Computed values

At the ωB97M-V//ωB97X-D3(BJ) level, the gas-phase ligand exchange IrCp(CO)2 + AlH3 → IrH(CO)2 + AlH2Cp (remark: not checked against measurements) shows a reaction enthalpy at 298 K of 118.5 kJ/mol, a Gibbs energy of reaction at 100 °C and 1 bar of 101.2 kJ/mol, a Gibbs energy of reaction at 200 °C and 1 bar of 96.3 kJ/mol, a Gibbs energy of reaction at 300 °C and 1 bar of 91.4 kJ/mol and a Gibbs energy of reaction at 400 °C and 1 bar of 86.5 kJ/mol. At the r²SCAN-D4//PBE0-D3(BJ) level, the gas-phase reaction Y(OtBu)3 → Y(OH)(OtBu)2 + Me2C=CH2 (remark: not checked against measurements) shows a reaction enthalpy at 298 K of 68.4 kJ/mol. At the ωB97M(2)//PBE0-D3(BJ) level, the gas-phase reaction TiCp2Me2 + H2O → TiCp2Me(OH) + CH4 (remark: not checked against measurements) shows a reaction enthalpy at 298 K of -141.1 kJ/mol. At the ωB97M-V//PBE0-D3(BJ) level, the gas-phase reaction Si(CH3)3(OH) → Si(CH3)2(O) + CH4 (remark: not checked against measurements) shows a reaction enthalpy at 298 K of 165.0 kJ/mol. At the r²SCAN-D4//PBE0-D3(BJ) level, the gas-phase reaction Hf(OiPr)4 + H2S → Hf(OiPr)3(SH) + iPrOH (remark: not checked against measurements) shows a reaction enthalpy at 298 K of 33.0 kJ/mol. According to PW6B95-D3(BJ)//ωB97X-D3(BJ), the ligand redistribution SiH₃N(CH₃)₂(g) + BCl₃(g) → SiH₂ClN(CH₃)₂(g) + BHCl₂(g) (remark: not checked against measurements) has a reaction enthalpy at 298 K of -40.3 kJ/mol. At the PBE0-D3(BJ) level, the gas-phase reaction RuCl4 → RuCl3 + Cl (remark: not checked against measurements; a ground state's spin is unsure) shows a reaction enthalpy at 298 K of 237.4 kJ/mol and a reaction entropy at 298 K and 1 bar of 156 J/(mol K). At the PW6B95-D3(BJ)//ωB97X-D3(BJ) level, the homogeneous gas reaction RuOF₄ + CH₃ → RuOF₃ + CH₃F (abstraction route) (remark: the same calculation in ωB97M-V missed its lab check on transition metals' reaction enthalpies) shows a reaction enthalpy at 298 K of -189.9 kJ/mol. At the ωB97M-V//PBE0-D3(BJ) level, the gas-phase reaction ZnMe(vinyl) → ZnHMe + C2H2 (remark: not checked against measurements) shows a reaction enthalpy at 298 K of 159.3 kJ/mol, a Gibbs energy of reaction at 298 K and 1 bar of 124 kJ/mol, a Gibbs energy of reaction at 500 K and 1 bar of 98 kJ/mol and a Gibbs energy of reaction at 700 K and 1 bar of 71 kJ/mol. At the ωB97M-V//PBE0-D3(BJ) level, the gas-phase reaction WOCl → WO + Cl (remark: spin-orbit coupling is treated only roughly; a ground state's spin is unsure) shows a reaction enthalpy at 298 K of 435.1 kJ/mol. At the r²SCAN-D4//ωB97X-D3(BJ) level, the gas-phase reaction WCl5 + SiH(OSiH3)3 → W(Si(OSiH3)3)Cl4 + HCl (second reactant: a molecular model of a hydride; surface modeled: silica) (remark: not checked against measurements; the new group bends back onto the metal, which a surface may not allow; strong spin-orbit coupling is left out) shows a reaction enthalpy at 298 K of 76.4 kJ/mol. According to optB88-vdW//PBE0-D3(BJ), the gas-phase reaction AlH2(CH3O) → AlH3 + HCHO (remark: the same calculation in ωB97M-V missed its lab check) has a reaction enthalpy at 298 K of 215.4 kJ/mol. According to optB88-vdW//PBE0-D3(BJ), the gas-phase reaction MoOI2 → MoOI + I (remark: not checked against measurements) has a reaction enthalpy at 298 K of 311.2 kJ/mol. According to CCSD(T)//PBE0-D3(BJ), the gas-phase reaction SiH3Cl + H2O → SiH2Cl(OH) + H2 has a reaction enthalpy at 298 K of -90.4 kJ/mol. According to rev-vdW-DF2//PBE0-D3(BJ), the gas-phase reaction Co(iPr-dad)2 → Co(CH3CH(CH3)NCHCHNCHCH3)(iPr-dad) + CH3 (iPr-dad: 1,4-diisopropyl-1,4-diazabutadiene) (remark: not checked against measurements) has a reaction enthalpy at 298 K of 222.2 kJ/mol. At the ωB97M(2)//PBE0-D3(BJ) level, the gas-phase reaction Co(acac)(CO)2 + NH3 → Co(NH2)(CO)2 + Hacac (acac: acetylacetonato) (remark: not checked against measurements; a ground state's spin is unsure) shows a reaction enthalpy at 298 K of 143.2 kJ/mol.